Computed values

We ran r²SCAN on a K_Ba center in Al4Ba (I4/mmm, #139) (11.1% K-doped) and found that its density of states within about 0.4 eV of the Fermi level is 0.241 states/eV per atom.
When a Mo_Sc (q = 0) center in Al3MoSc2 (R-3m, #166) (24-site supercell) is calculated with GGA-PBEsol, the density of states within about 0.4 eV of the Fermi level is 0.738 states/eV per atom.